Simulation summary

NaFePO4 (Pnma)
functional: r2SCAN+U
Curie–Weiss θ: -8.9 K

C30H22Co2N4O10 (P-1)
functional: r2SCAN+rVV10
elastic stiffness C45: -24.5 GPa
elastic stiffness C46: 7.5 GPa
elastic stiffness C56: -11.8 GPa